DFT (r2SCAN) run on Ca-In-Bi compound Ca2In2Bi3 (C2/m, #12), (110) surface plane, film thickness 8.7 Å finished: surface energy per unit area = 0.47 J m⁻²
WC run on lanthanum nickel antimonide LaNiSb (P63/mmc, #194), (11-20) surface plane, film thickness 10.9 Å finished: work function Φ = 3.45 eV